DFT results

| compound | theory | remark | thermodynamic threshold (T = 0 K) [eV] |
|---|---|---|---|
| gas-phase dissociative electron attachment e⁻ + RhMe2 → RhMe⁻ + CH3 | B2GP-PLYP-D3(BJ)//ωB97X-D3(BJ) | not checked against measurements; spin-contaminated | 1.71 |